DFT results

* Ag atom dissolved interstitially in amorphous Ta2O5, defect charge -1, energetically preferred site of each cell, arithmetic mean over cells: DFT-r2SCAN (remark: a learned potential made the glass; charge or spin leaves the guest in some cells) Bader effective charge of Ag, positive for electron loss 0.23 e, net spin magnetization 0.0 μB
* extra Ag atom in phosphosilicate glass with one P to eight Si, defect charge 0, energetically preferred site of each cell, arithmetic mean over cells: DFT-r2SCAN (remark: the glass is a bond-switching model) Bader effective charge of Ag, positive for electron loss 0.12 e, net spin magnetization 1 μB